According to r2SCAN meta-GGA, NaFeTiS3 (P21/m) has an average net Bader charge per Na atom of 0.88 e, an average net Bader charge per Fe atom of 0.77 e, an average net Bader charge per Ti atom of 1.73 e and an average net Bader charge per S atom of -1.13 e.
At the HSE06 hybrid DFT level, C14H28CoN2O12 (P-1) shows a calculated band gap Eg of 3.22 eV.
At the r²SCAN+rVV10 level, La4Bi4O3S8F (I-42m) shows an average volume per atom of 22.2 Å³ per atom.
According to r2SCAN meta-GGA, TlSc(BO3)2 (R-3) has an E_f of -2.50 eV/atom.